Computed values

Calculations on bridgmanite (magnesium metasilicate) (Pnma) with rigid-ion Morse (force field) yield a ΔE relative to Pbcn of 162.5 meV per atom.